rev-vdW-DF2 run on CCHCHCHCHC adsorbed on Si-terminated TiSi2(111) (Strukturbericht C54) finished: shortest bond from adsorbate C to surface Si = 1.85 Å, shortest bond from adsorbate C to surface Ti = 2.17 Å, longest C-C bond length within the adsorbate = 1.49 Å
rev-vdW-DF2 run on CH3C(CH2)N adsorbed on Si-terminated TaSi2(10-12) (remark: the surface itself rearranges) finished: shortest bond from adsorbate C to surface Si = 2.06 Å, shortest bond from adsorbate C to surface Ta = 2.26 Å, shortest bond from adsorbate N to surface Si = 1.83 Å, shortest bond from adsorbate N to surface Ta = 2.17 Å, longest C-H bond length within the adsorbate = 1.11 Å, longest C-C bond length within the adsorbate = 1.51 Å
rev-vdW-DF2 run on CH3NHCHCH on Co/Si-terminated CoSi(100) finished: shortest bond from adsorbate C to surface Si = 1.87 Å, shortest bond from adsorbate C to surface Co = 2.10 Å, C-C bond length within the adsorbate = 1.40 Å, longest C-N bond length within the adsorbate = 1.45 Å
rev-vdW-DF2 run on HiPr-amd adsorbed on Ni/Si-terminated NiSi(111), HiPr-amd: N,N'-diisopropylacetamidine finished: shortest bond from adsorbate C to surface Si = 2.03 Å, shortest bond from adsorbate N to surface Si = 1.78 Å, longest C-C bond length within the adsorbate = 1.53 Å, longest C-N bond length within the adsorbate = 1.58 Å
rev-vdW-DF2 run on CH2CHCH2 adsorbed on RhSi(011) (MnP type, b < a < c setting) with Si termination finished: shortest bond from adsorbate C to surface Si = 2.06 Å, C-H bond length within the adsorbate = 1.10 Å, C-C bond length within the adsorbate = 1.43 Å
rev-vdW-DF2 run on CF3/CoSi2(111) adsorption system, bare substrate with Si-Co-Si trilayer termination, molecular adsorption, coverage 0.91 nm⁻² (remark: at best metastable, as a reacted form is lower in r2SCAN+rVV10) finished: shortest bond from adsorbate C to surface Si = 1.98 Å
rev-vdW-DF2 run on COH adsorbed on Si-terminated t-WSi2(112) finished: shortest bond from adsorbate C to surface Si = 1.86 Å, shortest bond from adsorbate C to surface W = 2.31 Å, C-O bond length within the adsorbate = 1.39 Å, O-H bond length within the adsorbate = 0.98 Å
rev-vdW-DF2 run on surface-bound CH3 on PtSi (011) in the b < a < c axis setting, Si-terminated finished: shortest bond from adsorbate C to surface Si = 1.88 Å, C-H bond length within the adsorbate = 1.10 Å
rev-vdW-DF2 run on C6H6 adsorbed on Si-terminated t-MoSi2(112) finished: shortest bond from adsorbate C to surface Si = 2.02 Å, longest C-C bond length within the adsorbate = 1.49 Å
rev-vdW-DF2 run on surface-bound CHCHCH on silicon-terminated NiSi2(111) finished: shortest bond from adsorbate C to surface Si = 1.86 Å, shortest bond from adsorbate C to surface Ni = 2.10 Å, longest C-H bond length within the adsorbate = 1.10 Å, longest C-C bond length within the adsorbate = 1.47 Å
rev-vdW-DF2 run on cyclo[CCCHCHCH] adsorbed on Sc/Si-terminated ScSi(010) (axes c < a < b) finished: shortest bond from adsorbate C to surface Si = 2.07 Å, shortest bond from adsorbate C to surface Sc = 2.32 Å, longest C-C bond length within the adsorbate = 1.50 Å, longest C-H bond length within the adsorbate = 1.10 Å
rev-vdW-DF2 run on surface-bound CCC on silicon-terminated Mo5Si3(110) finished: shortest bond from adsorbate C to surface Si = 1.89 Å, shortest bond from adsorbate C to surface Mo = 2.09 Å, longest C-C bond length within the adsorbate = 1.38 Å